DFT results

ωB97X-D3(BJ) gives the post-reaction complex of the ligand exchange InHF₂ + BH₃ → InH₂F + BH₂F in the gas phase (multiplicity: singlet) a r(In–F) of the scissile bond of 2.18 angstrom, a Mayer bond order for the indium–fluorine bond that undergoes cleavage in the reaction of 0.31, a r(B–H) of the scissile bond of 3.72 angstrom, a Mayer bond order for the boron–hydrogen bond that undergoes cleavage in the reaction of 0.00, an In-H bond distance (bond that forms during the reaction) of 1.69 angstrom and an In–H Mayer BO (bond made in the reaction) of 0.95.